Calculations on Mg5CdZn4Sn2 [I4/mmm] with PET-OMAD-S (machine-learned potential) (remark: doubtful: the cell and its end members may not have kept one structure) yield an energy of mixing from Mg3Zn2Sn and Cd3Zn2Sn in the P4/mmm structure of -7.157 meV/atom.